[MACE-MPA-0 (machine-learned potential)] PdAuAg6 in P-6m2, neutral Ag interstitial (Ag_i), 24-atom cell, μ_i = μ_i(pure element): formation energy E_f = 2.65 eV
[rVV10] PoBiBr in P3m1: atomic volume = 36.5 A^3/atom
[PBEsol] TiGe, (001) surface slab, around 9 angstroms thick, outermost titanium swapped out for silicon: DOS within ~0.2 eV of E_F = 0.535 states/eV per atom
[PBEsol] FeCo2Pt in P4/mmm, Zn-for-Fe substitution (Zn_Fe), 12.5% Zn doping: a-axis lattice constant = 3.631 Å, cell length c = 3.634 Å, mean dopant–neighbour distance over the 12 closest atoms = 2.600 Å, volume change per atom = 0.237 %
[MACE-MPA-0 (machine-learned potential)] ZrOs3B2 in P6/mmm: atomic volume = 13.0 A^3/atom
[PBEsol] NbRh in P4/mmm, W-for-Nb substitution (W_Nb), 6.25% W doping: DOS within ~0.4 eV of E_F = 0.809 states/eV per atom
[PBEsol+D3(BJ)] CdZn4S2Te3(11-20) slab in R3m, thickness t = 8.3 Å: electron affinity = 3.62 eV
[r2SCAN+rVV10] Pd2GeSi(1 0 0) slab in P21, thickness t = 4.9 Å (remark: doubtful: it includes the strain energy of another functional's geometry): E_surf = 0.85 J/m²
[HSE06] Ba2Sr2Bi2S in I4/mmm: ΔH_f = -1.44 eV atom⁻¹
[r²SCAN] NbW2Mo in F-43m, Ti substituting for W (next to 4 Mo and 4 W), 1 in 16: substitution energy E_sub = -0.04 eV
[r²SCAN] HfTiN2 in I41/amd: DOS within ~0.4 eV of E_F = 0.389 states/eV per atom
[HSE06] ZrTiNi2Ge2 in R3m: computed widest band gap in the vicinity of the Fermi level = 0.831 eV, computed ε(lowest unoccupied) − ε(highest occupied) = 0.831 eV